DFT results

Crystal	Space group	Case	Method	Remark	Result
amorphous HfO₂ with a surface OH concentration of 6.7 per nm²	-	reaction O-HfCl3* + H2O → O-HfCl2(OH)* + HCl (co-reactant's ligand exchange; following O-H* + HfCl4 → O-HfCl3* + HCl; the grafted Hf is bonded to one O and one OH of the surface), A = 1.19 nm² per surface cell	r2SCAN+rVV10	one patch of a glass that a learned potential made	zero-point energy correction to the activation energy from the adsorbed state -0.05 eV; ZPE correction to the apparent activation barrier, measured from the separated reactants 0.05 eV; ΔZPE_ads before reaction 0.10 eV; zero-point energy correction to the reaction energy from the separated reactants to the separated products -0.09 eV
gaseous IrH(CO)3⁺	-	doublet, cation of: tricarbonylhydridoiridium	ωB97X-D3(BJ)	-	stockholder (Hirshfeld) charge on Ir 0.34 e; stockholder (Hirshfeld) charge on H -0.01 e; Hirshfeld q_min(CO ligand) 0.20 e; highest q_Hirshfeld among the carbonyl ligands 0.23 e; Ir Hirshfeld spin population 0.97; H Hirshfeld spin population 0.00
wurtzite Al₀.₇₅Sc₀.₂₅N with 16.7% Ga on the cation sublattice	-	(0001) film, biaxial strain ε = -3%, one quasi-random cation arrangement in an Al₂₈Sc₁₂Ga₈N₄₈ cell	DFT (r2SCAN)	the same calculation in HSE06 missed its lab check	calculated band-gap energy (counting any defect levels) 3.95 eV
amorphous 1:1:4 indium-gallium-zinc oxide	-	In atom (with a share of the trapped electrons; neighbours O at 2.12, 2.16, 2.29 and 2.36 Å; nearest metal Zn at 2.80 Å; 4.91 Å from the defect) at an O vacancy holding one H (charge -1; as H on metal; the missing O was bonded to 4 Zn; nearest metals Zn at 1.9 Å, Zn at 2.1 Å, Zn at 2.1 Å, Zn at 2.8 Å and Zn at 3.0 Å)	DFT (r2SCAN)	such values missed their lab check, which had only other elements; a learned potential made the glass; it may ionize in a larger cell; metals trap two of the electrons, and in HSE06 such forms are almost never as stable as charge +1	C_Q (e²qQ/h) of ¹¹⁵In -257 MHz; η (EFG) 0.19
substitutional N on the O site in amorphous In-Zn-O (In:Zn = 2:1)	-	where the host O had one 1.98 Å bond to Zn and three bonds to In of 2.12, 2.12 and 2.59 Å	hybrid DFT (HSE06)	a learned potential made the glass; not checked against measurements, and a related check on crystals missed; a single hole may be bound too weakly; one site in one model	charge-state transition level (+/0) under the CBM 0.46 eV; charge-state transition level (0/-) under the CBM 0.55 eV; charge-state transition level (+/0) referenced to the VBM 1.44 eV; charge-state transition level (0/-) referenced to the VBM 1.34 eV
non-crystalline In-Ga oxide of metal composition In:Ga = 3:1	-	O atom (neighbours Ga at 1.83 Å (which has 4 O), In at 2.11 Å (5 O), In at 2.19 Å (6 O)), undefected host, quenched structure no. 1	DFT (r2SCAN)	not checked against measurements; a learned potential made the glass	ΔEB(O 1s, initial state) with respect to the pristine-film O average 0.50 eV
La-doped anatase TiO₂ with 1 La on the Ti sublattice and 1 H at interstitial sites per 8 f.u.	-	lowest-energy configuration found, zero stress, space group P1, axes of the ideal anatase cell with a ≤ b	PBEsol on r2SCAN+rVV10 geometries	not checked against measurements	mean Born effective charge Z*aa of O -3.04 e; ⟨Z*bb⟩ of O -2.80 e; average dynamical effective charge of oxygen in the c direction -2.69 e; mean Born effective charge Z*aa of H 0.96 e; ⟨Z*bb⟩ of H 0.30 e; average dynamical effective charge of hydrogen in the c direction 0.37 e
amorphous 1:3:2 indium-gallium-zinc oxide	-	O atom (neighbours Ga at 1.85 Å (which has 4 O), Ga at 1.93 Å (4 O), Ga at 2.05 Å (5 O)), undefected host, quenched structure no. 2	DFT (r2SCAN)	not checked against measurements; a learned potential made the glass	ΔEB(O 1s, initial state) with respect to the pristine-film O average 0.43 eV
gaseous CoMe(CO)⁻	-	doublet, anion of: carbonyl(methyl)cobalt	ωB97X-D3(BJ)	-	zero-point energy 1.117 eV; lowest harmonic vibrational frequency 12 cm⁻¹; harmonic wavenumber of the highest-frequency mode 3028 cm⁻¹
gaseous AlH2(AsH3)	-	name: (arsine)dihydridoaluminium	ωB97X-D3(BJ)	-	Al–H distance (center to ligand) 1.598 Å; Al–As separation 2.568 Å; As–Al–H angle 98 °; angle between two Al–H bonds 120 °
alpha-Si3N4	P31c	vanadium (V, which isn't a vacancy) on Si's site, on the 6c site with 4 N neighbours at a mean 1.74 Å, with the pure elements as reservoirs	rev-vdW-DF2 with HSE06 band edges	not checked against measurements	formation energy with the Fermi level at midgap 1.87 eV; stable charge state q at midgap EF 0.00 e
amorphous 1:3:6 indium-gallium-zinc oxide	-	Zn atom (bonded to 3 O and 1 H; to 4 O without the defect; 1.85 Å from the defect) at an O vacancy holding two H (charge +2; as one H on metal and a hydroxyl; the missing O was bonded to 1 In, 1 Ga and 2 Zn; nearest metals Ga at 1.9 Å, Zn at 2.0 Å, Zn at 2.2 Å, In at 3.1 Å and Ga at 3.5 Å)	DFT (r2SCAN)	such values missed their lab check; a learned potential made the glass	C_Q(⁶⁷Zn) -27.3 MHz; η (EFG) 0.59
substrate-free ZrO₂ film with a thickness of 4 cation layers, cut parallel to the (001) plane of the polar Pca21 crystal	-	P along c, adsorption of 1 OH⁻ on the P+ surface and 1 H⁺ on the P− surface per 27 Å²	PBEsol on r2SCAN+rVV10 geometries	not checked against measurements; rough, as the bare film leaves this phase	reaction energy relative to the bare film per pair of charges added to the surfaces, with uptake of H₂O (negative if favorable) -0.892 eV
gas-phase dissociative electron attachment e⁻ + SiHMe(OEt)2 → SiMe(OEt)2⁻ + H	-	-	PBE0-D3(BJ)//ωB97X-D3(BJ)	not checked against measurements	thermochemical reaction threshold ΔE(0 K) 2.81 eV
polar orthorhombic (Pca21) HfO2 with Sc on 6.25% of the cation sites and W on 3.12% of the cation sites	-	stress-free, one quasi-random Hf29Sc2WO64 cell	hybrid DFT (HSE06)	not checked against measurements	Hill average of the bulk modulus, KH 206 GPa; Hill-averaged shear modulus 114 GPa
Mo(NH₃)Cl* decomposition to Mo(NH₂)Cl* + H* over Mo/N-terminated β-Mo₂N(001)	-	-	rev-vdW-DF2	this method missed its lab check	activation energy (Ea) relative to the adsorbed reactant state 0.69 eV
dissociation of TaI₅* into TaI₄* and I* on N-terminated ε-TaN(101̄1)	-	-	RPBE//rev-vdW-DF2	it probably has a faster way to split; no saddle, as the path falls straight to the products; a reactant or product has no intact minimum; further bonds break past the saddle	highest energy on the proposed pathway, relative to the vapor-phase reactant -2.84 eV
non-crystalline Ga-Zn oxide of metal composition Ga:Zn = 2:1	-	O atom (neighbours Ga at 1.80 Å (which has 3 O), Zn at 1.98 Å (5 O), Zn at 1.98 Å (5 O); 2.04 Å from the defect) at an O vacancy holding one H (charge 0; as H on metal; the missing O was bonded to 2 Ga and 1 Zn; nearest metals Ga at 1.6 Å, Ga at 1.8 Å, Zn at 2.1 Å, Ga at 3.2 Å and Ga at 3.3 Å)	LAK on r2SCAN geometries	a learned potential made the glass; this form is never the stable one in HSE06	s-orbital spin population in the atom's PAW sphere 0.003 electrons; α minus β p-electron population in the atom's PAW sphere 0.069 electrons
Cl-terminated Si(001)-2×1 (except at the reaction site)	-	reaction BCl3(g) → BCl2* + Cl* (dissociative adsorption) at the two atoms of one dimer (bare Si and bare Si), in-plane supercell area of 2.36 nm²	transition-state theory on r2SCAN+rVV10	this method missed its lab check on barriers; a barrierless path may exist	log10 k for the surface reaction of the adsorbed reactant (k in s⁻¹, 800 °C) 11.5
a-InGaZnO₄ (cooling rate 270 K/ps)	-	O atom (bonded to 3 In and 1 Ga; 3.69 Å from the defect) at an O vacancy holding one H (charge +1; as H on metal; the missing O was bonded to 1 In and 2 Zn; nearest metals Zn at 1.8 Å, In at 2.2 Å, Zn at 2.3 Å, In at 2.8 Å and Ga at 3.1 Å)	DFT (r2SCAN)	such values missed their lab check; a learned potential made the glass; includes a lasting rearrangement of the glass	¹⁷O quadrupole coupling C_Q (eQV_zz/h) 2.15 MHz; η (EFG) 0.51
Mo(110)-(2×1) with 0.5 ML of O in threefold hollow sites	-	C atom (in C2H6N; bonded to 3 H and N; one of 2 alike) of the adsorbed product of the step Ti(NMe2)4 → Ti(NMe2)3* + NMe2*, surface concentration Γ = 0.89 nm⁻²	r2SCAN on r2SCAN+rVV10 geometries	the product may have lower forms	Bader atomic charge q(C) in the electronic ground state 0.30 e; Bader charge of C with the core hole (hole charge included) -0.76 e; adsorbate's uptake of Bader electrons in response to core ionisation (overstates the charge transfer) 0.52; initial-state ΔBE(C 1s) range across like atoms (max − min) 0.08 eV
anatase TiO2	I41/amd	Sr on Ti's site	DFT (r2SCAN)	-	d_min(Sr–O), q = 0 2.24 Å; distance of the Sr atom from the lattice site, charge 0 0.61 Å
amorphous In-Ga-Zn oxide (In:Ga:Zn = 10:1:1)	-	nearest metal to an H on metal at an O vacancy holding one H (charge +1)	HSE06 on r2SCAN geometries	such values missed their lab check, which had only other elements; a learned potential made the glass	mean absolute ¹¹⁵In NQCC (C_Q) for 11 sites occupied by In 179 MHz; ¹¹⁵In quadrupole coupling e²qQ/h (C_Q), smallest magnitude among 11 sites occupied by In 68 MHz; unsigned quadrupolar coupling C_Q of the ¹¹⁵In nucleus, greatest value among 11 sites where the species is In 336 MHz; standard deviation (1σ) of the magnitude of the ¹¹⁵In quadrupolar coupling constant C_Q over 11 In sites 86 MHz; size of the quadrupole coupling C_Q of ¹¹⁵In (mean over the 7 sites where it's bonded to 4 O and 1 H) 202 MHz; size of the quadrupole coupling C_Q of ¹¹⁵In (mean over the 3 sites where it's bonded to 5 O and 1 H) 161 MHz
gas-phase dissociative ionization e⁻ + Hmmp → mmp + H⁺ + 2 e⁻	-	parent molecule: 1-methoxy-2-methyl-2-propanol, mmp: 1-methoxy-2-methyl-2-propoxyl radical	B2GP-PLYP-D3(BJ)//ωB97X-D3(BJ)	this method's mean absolute error is over its lab check's limit	thermochemical reaction threshold ΔE(0 K) 18.07 eV
R3m InGaZnO₄ with 25% of the Zn atoms replaced by Lu (3.1×10²¹ cm⁻³)	-	layered Ga/Zn ordering, periodically repeated neutral impurities, r2SCAN lattice of the pure host crystal, spin-orbit coupling not included	DFT (r2SCAN)	not checked against measurements	Fermi level relative to the conduction band minimum in the rigid-band model of the undoped host with the same number of electrons 1.979 eV; g(EF) of the undoped host in the rigid-band model at equal electron concentration 3.4e+21 per eV per cm³
bare Cu2O(111)	-	surface O atom (bonded to 3 Cu, and to Hf of the adsorbate; 0.3 Å above the adsorbate-free surface's top heavy atom; one of 2 alike) beside the adsorbed product of the step HfCl4 → HfCl3* + Cl*, coverage 0.81 per nm²	r2SCAN ΔSCF on r2SCAN+rVV10 geometries	its lab check passed, but had no case like this; another termination may be more stable; the surface is metastable, as it has a lower form; the product may have lower forms; less sure, as electrons probably drifted into a level that the hole pulls down	O 1s binding energy (referenced to the vacuum level of the adsorbate-free surface, calibrated to one measured line) 535.61 eV; XPS chemical shift of O 1s from the substrate component -0.12 eV; O 1s final-state shift vs. the substrate line 0.06 eV
(001)-oriented polar orthorhombic ZrO₂ (space group Pca2_1) between short-circuited nitrogen-terminated WN(0001) electrodes	-	8 cation layers thick, NiAs-type WN strained to match the film, abrupt interfaces, single domain, polarization referenced to cubic fluorite	PBEsol in Quantum ESPRESSO on r2SCAN+rVV10 geometries	not checked against measurements; the electrode is strained by up to 6.8%; an electrode reconstructed	normal component of the electric field within the film (negative if directed against the polarisation) 8.9 MV/cm
gas-phase dissociative electron attachment e⁻ + TiCpMe → TiCp + CH3⁻	-	-	r2SCAN-D4//ωB97X-D3(BJ)	not checked against measurements; a ground state's spin is unsure	thermochemical reaction threshold ΔE(0 K) 2.94 eV
Ta impurity in the coherent twin boundary (Σ3 [11̄0](111) symmetric tilt) of FCC Cu	-	with 1.51 solute atoms per square nanometre	DFT (r2SCAN)	this method missed its lab check; the solute's site lies off the boundary plane	ΔE_seg of the lowest-energy segregation site vs. the most stable bulk Cu site (negative = favourable) -0.01 eV
adsorbed tantalum cluster of 5 atoms on the clean Ti-terminated TiN(111) surface	-	most stable configuration found, no reaction with the surface	RPBE	the same calculation in r2SCAN+rVV10 missed its lab check; the program warned about an electronic state; the slab's magnetism may be an artefact	island binding energy per atom with respect to well-separated adatoms (> 0 if bound) 1.01 eV; energy to remove one atom from the cluster as an isolated adatom 1.13 eV
prereaction complex for the ligand exchange WOF₄(g) + AlH(CH₃)₂(g) → WH(O)F₃(g) + Al(CH₃)₂F(g)	-	singlet spin state	ωB97X-D3(BJ)	-	relative entropy at 298 K and 1 bar (vs. separated reactants) -172.6 J/(mol K); W–Al distance for the extra bond between the two reactants 2.85 Å; W-Al Mayer bond order (extra bond between the reactants) 0.20; O–Al distance for the extra bond between the two reactants 1.86 Å; O-Al Mayer bond order (extra bond between the reactants) 0.60; sum of Hirshfeld charges on the atoms of the first reactant -0.11 e
gas-phase dissociation c-C4F7⁺ → C4F6 (SMILES FC1(F)[C]C(F)(F)C1(F)F) + F⁺	-	parent molecule: heptafluorocyclobutyl radical	ωB97M-V//ωB97X-D3(BJ)	not checked against measurements	energy change on dissociation at 0 K 12.69 eV